Simulation summary

Rb2LaBiS4 in P2/m by HSE06 -> calculated maximum gap around the Fermi energy 2.657 eV, calculated E_gap (HOMO-LUMO) 2.657 eV
ScHfN₂ in P4/mmm, (1 1 0) surface plane, 6.7 Å film by r²SCAN -> surface energy σ 1.6 J m⁻²
Co₃PtNi₃ in P6₃/m, (0001) surface plane, 4.1 Å film by r²SCAN+rVV10 -> DOS within ~0.2 eV of E_F 1.000 states/eV per atom, spin polarization near the Fermi level -73.36 %, highest spin moment of any atom 2.135 μB
Hf2Ni4ZnAl in P-3m1 by PET-OMat-S (machine-learned potential) -> lowest zone-center optical phonon frequency (negative if imaginary) 94.76 cm^-1
CaPt2In in P63/mmc, (10-10) surface, 11.8 Å film by mBEEF (remark: doubtful: it includes the strain energy of another functional's geometry) -> surface energy σ 1.2 J m⁻²
Fe₄NiAl₅ in P4/mmm by PBEsol -> transverse elastic wave velocity in the polycrystal 4.242 km s⁻¹, Debye characteristic temperature from elastic data 621.2 K
TaSn₂ in I4/mcm, (1 0 1) surface plane, 6.5 Å film by MS-PBEl (remark: doubtful: the cells may differ in a second way, such as a distortion that only some of them made, so their differences needn't come from the stated change) -> work function 4.2 eV
Ag2CO3 in P21/m by r²SCAN -> bulk elastic modulus 67 GPa
MgScNi in Cmcm by r²SCAN -> formation enthalpy -0.3 eV/atom
Sr₂CaIr in Pnma, neutral Ca vacancy, 32-atom cell by HSE06 -> DOS within ~0.4 eV of E_F 0.396 states/eV per atom
AuSb2S2 in P21/m by rVV10 -> mean atomic volume 25 Å³ per atom
Rh3CoGa4 in P4/mmm, (110) surface, 4.2 Å film by r²SCAN -> DOS within ~0.2 eV of E_F 0.540 states/eV per atom, spin polarization near the Fermi level -4.01 %, highest spin moment of any atom 1.670 μB
Ti₂Pt₂In in P4/mbm, (1 0 0) surface plane, 11.0 Å film by HSEsol -> work function 4.0 eV
TiMnCoSn in F4̄3m by PBEsol -> calculated VBM–CBM gap 0.0 eV
Ag₂Ga₂SSe₃ in C2 by r²SCAN -> average distance d_avg from Ga to the 4 nearest atoms 2.389 angstrom
Fr₂ThI₆ in P3̄m1, (101̄0) surface plane, 7.3 Å film by PBEsol -> calculated smallest direct gap 3.198 eV